According to r2SCAN, La3GaSi (P2_1/m, #11) has an energy width ΔE of the hyperbolic window of 0.00 eV and an avg. Im ε_inter for λ from 800 to 2500 nm of 44. At the r2SCAN+rVV10 level, PdSe2 (palladium diselenide) (R-3m, #166) shows an energy width ΔE of the hyperbolic window of 0.00 eV and an avg. Im ε_inter for λ from 800 to 2500 nm of 18. At the r2SCAN level, V2W3Mo2 (C2/m, #12) shows an energy width ΔE of the hyperbolic window of 0.00 eV and an avg. Im ε_inter for λ from 800 to 2500 nm of 42. According to r2SCAN, Sc2Rh3Ir3 (Pmmm) has an energy width ΔE of the hyperbolic window of 0.00 eV and an avg. Im ε_inter for λ from 800 to 2500 nm of 60. According to r2SCAN, HfTiZn6 (P-6m2, #187) has an energy width ΔE of the hyperbolic window of 0.00 eV and an avg. Im ε_inter for λ from 800 to 2500 nm of 33. At the r2SCAN level, Pt6AuIn (P4/mmm, #123) shows an energy width ΔE of the hyperbolic window of 0.00 eV and an avg. Im ε_inter for λ from 800 to 2500 nm of 48. According to r2SCAN, Mg4InGa2 (R-3m, #166) has an energy width ΔE of the hyperbolic window of 0.00 eV and an avg. Im ε_inter for λ from 800 to 2500 nm of 55. According to r2SCAN, CaCd2 (Imma, #74) has an energy width ΔE of the hyperbolic window of 0.00 eV and an avg. Im ε_inter for λ from 800 to 2500 nm of 32. At the r2SCAN level, Pd8Bi2Sb (Immm, #71) shows an energy width ΔE of the hyperbolic window of 0.00 eV and an avg. Im ε_inter for λ from 800 to 2500 nm of 40. According to r2SCAN, Zr7In3 (C2/m, #12) has an energy width ΔE of the hyperbolic window of 0.00 eV and an avg. Im ε_inter for λ from 800 to 2500 nm of 45. At the r2SCAN level, La4Zn3Al (R-3m, #166) shows an energy width ΔE of the hyperbolic window of 0.00 eV and an avg. Im ε_inter for λ from 800 to 2500 nm of 30. According to r2SCAN, Sr2Rh4Bi3 (Cmce, #64) has an energy width ΔE of the hyperbolic window of 0.00 eV and an avg. Im ε_inter for λ from 800 to 2500 nm of 41. At the r2SCAN+rVV10 level, Ba4Se3Cl (I4/mmm, #139) shows an energy width ΔE of the hyperbolic window of 0.00 eV and an avg. Im ε_inter for λ from 800 to 2500 nm of 0.37. At the r2SCAN level, Ba6Ag5 (Immm, #71) shows an energy width ΔE of the hyperbolic window of 0.00 eV and an avg. Im ε_inter for λ from 800 to 2500 nm of 18. According to r2SCAN, HfNbAl (Imma, #74) has an energy width ΔE of the hyperbolic window of 0.00 eV and an avg. Im ε_inter for λ from 800 to 2500 nm of 43. At the r2SCAN level, RhPd2PtSn2 (Pmc2_1, #26) shows an energy width ΔE of the hyperbolic window of 0.00 eV and an avg. Im ε_inter for λ from 800 to 2500 nm of 47.